First-principles data

Calculations on ordered Hf$_{0.5}$Zr$_{0.5}$O$_2$ in Pc ((001) in-plane biaxial strain of -2.4%, no out-of-plane cell relaxation) with r2SCAN yield a calculated band gap of 4.70 eV.

With PET-MAD-S 1.6 (machine-learned potential), we obtain for B2 ruthenium aluminide (ε$_{biax}$ = -1.5% in the (111) plane) an energy relative to the unstrained cell of 7.874 meV/atom and a mean in-plane stress, positive in tension of -6.496 GPa.